reaction Mo(CH2CHCH2)Cp(CO)2(g) + 16/3 O3(g) → Mo(s) + 8 CO2(g) + 2 CO(g) + 5 H2(g); rev-vdW-DF2 (remark: this method missed its lab check, putting depositions too far uphill); electronic reaction energy: -36.93 eV; reaction free energy with each gas at 1 bar (200 °C): -42.99 eV; reaction free energy with each gas at 1 bar (300 °C): -44.10 eV; reaction free energy with each gas at 1 bar (400 °C): -45.21 eV